Simulation summary

1. α-Al$_{2}$O$_{3}$ in R-3c, #167, carbon-vacancy pair ($\mathrm{C_{O}}$–$\mathrm{V_{O}}$), overall spin moment 0 μB when the defect charge is +2, 1 μB when it is +1, metastable arrangement when it is +1: DD-r²SCAN (remark: it has rearranged away from the named sites; a lower electronic state was found; the carrier changes its orbital on the way; such barriers missed their lab check, and real ones can be far lower) Marcus electron-capture barrier, q = +2 0.94 eV
2. rutile GeO2 in P42/mnm, vacancy of Ge, net spin 2 μB at charge -2 and 1 μB at charge -3: HSE (remark: the carrier changes its orbital on the way; such barriers missed their lab check, and real ones can be far lower) Marcus electron-capture barrier, q = -2 0.11 eV
3. GaP, manganese atom occupying a gallium lattice site ($\mathrm{Mn_{Ga}}$), spin magnetic moments of 4 and 5 μB in charge states 0 and -1, respectively: DD-r²SCAN (remark: such barriers missed their lab check, and real ones can be far lower) hole capture barrier from Marcus theory (initial charge state -1) 0.20 eV
4. cubic Y2O3 in Ia-3, vacancy of Y, on the Y site with 6 O neighbours at a mean 2.28 Å, net spin 3 μB at charge +2 and 2 μB at charge +1: DD-r²SCAN (remark: the spin is unsure; the host also self-traps holes; such barriers missed their lab check, and real ones can be far lower) hole capture barrier from Marcus theory (initial charge state +1) 0.00 eV